First-principles data

crystal & space group & functional & result \\
\hline
Cu3NiO4(O2) & C2/c, monoclinic & r²SCAN+U & computed band gap E_g 0.16 eV \\
MnFe3 & Pm-3m, cubic & DFT (r2SCAN) & K_0 155 GPa \\
La3Fe4Sn13 & Pm-3n, cubic & DFT (r2SCAN) & largest site-resolved magnetic moment 2.43 μB; saturation magnetic polarisation J_s 0.00 T; absolute spin polarisation at the Fermi level 0.00 %; energy change from FM to the most stable non-FM ordering -32 meV per magnetic atom \\
Pd2Ir2S5 & Pna21, orthorhombic & r²SCAN+rVV10 & mass per unit volume 8.23 g/cm3; formation energy ΔE_cp relative to the most competing phases 159 meV/atom; energy of cohesion 4.72 eV per atom \\